- YNbO4 in P2/c, +2.4% uniaxial strain along [100]: DFT-PBEsol ΔE vs. the undeformed cell 5.051 meV atom⁻¹, stress along the uniaxial loading direction (positive for tension) 5.649 GPa
- In4NSbPAs in Cm, -0.75% uniaxial strain along [010]: DFT-HSE06 ΔE vs. the undeformed cell 0.383 meV atom⁻¹, stress along the uniaxial loading direction (positive for tension) -0.608 GPa
- Au₂Pt in C2/m, No. 12, +1.2% axial strain in the [100] direction: EAM (force field) ΔE vs. the undeformed cell 0.643 meV atom⁻¹, stress along the uniaxial loading direction (positive for tension) 0.931 GPa
- orthorhombic zinc germanium nitride, +1.5% (001) biaxial strain: SOGGA11 ΔE vs. the undeformed cell 5.557 meV atom⁻¹, average in-plane normal stress (+ tensile, − compressive) 5.410 GPa
- cubic zirconium nitride, -1.6% (111) biaxial strain: AM05 (remark: doubtful) ΔE vs. the undeformed cell 8.095 meV atom⁻¹
- alpha-cristobalite silica, +2% axial strain in the [001] direction: r2SCAN-L ΔE vs. the undeformed cell -0.144 meV atom⁻¹, stress along the uniaxial loading direction (positive for tension) 0.963 GPa
- AsInSeZn in R3m, No. 160, -0.5% (0001) biaxial strain: DFT-r2SCAN ΔE vs. the undeformed cell 0.522 meV atom⁻¹, average in-plane normal stress (+ tensile, − compressive) -0.609 GPa
- FePdPtTa in I4̄m2, No. 119, +2% (001) biaxial strain: EAM (force field) (remark: doubtful: it relaxed to a cell whose proportions differ from the given one's by over 8%) ΔE vs. the undeformed cell 2.826 meV atom⁻¹, average in-plane normal stress (+ tensile, − compressive) 1.394 GPa
- ordered BeHgS₀.₅Te₁.₅ in Pmm2, No. 25, -1% (001) biaxial strain: PET-OMAD-S+D3(BJ) (machine-learned potential) ΔE vs. the undeformed cell 0.905 meV atom⁻¹, average in-plane normal stress (+ tensile, − compressive) -0.642 GPa
- ordered In₀.₂₅Al₀.₇₅Sb in Pmm2, No. 25, +1.6% [100] uniaxial strain, lateral dimensions fixed: DFT-PBEsol ΔE vs. the undeformed cell 2.179 meV atom⁻¹, stress along the uniaxial loading direction (positive for tension) 1.417 GPa
- rhombohedral lanthanum aluminate, +1.6% [0001] uniaxial strain, lateral dimensions fixed: DFT-PBEsol ΔE vs. the undeformed cell 3.382 meV atom⁻¹, stress along the uniaxial loading direction (positive for tension) 6.163 GPa
- La4Ti3O12 in R-3, +1.5% biaxial strain in the (0001) plane: DFT-r2SCAN ΔE vs. the undeformed cell 5.893 meV atom⁻¹, average in-plane normal stress (+ tensile, − compressive) 5.034 GPa